Computed values

We ran r2SCAN with HSE06 band edges on W on the Al site in ordered Ga0.75Al0.25P (P-43m, cubic) (alloy with ordered site occupancies, growth conditions best suited to forming the defect, μ_W − μ_W(elemental) = 0 eV, μ_Al − μ_Al(elemental) = -0.65 eV) (remark: not checked against measurements) and found that its E_form at the VBM (q = -3) is 9.90 eV and its ΔHf (EF = E_VBM + Eg/2) is 2.85 eV. We ran TASK on r2SCAN geometries on silicon-doped AlP (F-43m) with a dopant concentration of 3.8×10²⁰ atoms/cm³ (1.56% of the aluminum replaced) (periodically doped with neutral impurities, r2SCAN cell parameters from before doping, excluding SOC) (remark: not checked against measurements) and found that its VBM shift upon doping, with host-core alignment is -0.011 eV, its valence-band-edge spectral weight after doping is 98 %, its percentage contribution of silicon to the valence band maximum (VBM) is 0.1 %, its CBM shift upon doping, with host-core alignment is -0.060 eV, its Bloch character retained by the conduction band edge is 98 % and its CBM weight on Si is 2.7 %. We ran optB88-vdW//rev-vdW-DF2 on the dissociation of adsorbed CH3CH2I into adsorbed C2H5 and I on F-precovered Mo(110) (10.7 F atoms per nm²) (cell cross-section 1.12 nm^2) (remark: the same calculation in rev-vdW-DF2 missed its lab check on clean surfaces' barriers; the layer has a lower arrangement that the search missed; the layer rearranges into a higher form than its reference, and a lower one may exist; any barrier to entering the layer is left out; further bonds break past the saddle) and found that its transition-state energy relative to the gas-phase reactant is -0.82 eV. When Sn on In's site next to a vacancy of P in zinc-blende InP (F-43m) (charge +1, spin 1/2, about Cs symmetry, nucleus: Sn with 3 P at 2.61 Å, part of the defect, 3.85 Å from the atom with the most spin) is calculated with DD-PBE0 on HSE06 geometries (remark: this charge is never the stable one; the isotropic part lacks core polarization), the Fermi contact term of the ¹¹⁹Sn hyperfine interaction is -4850 MHz and the axial component b of the tin-119 hyperfine tensor (A∥ = A_iso + 2b) is -41.6 MHz.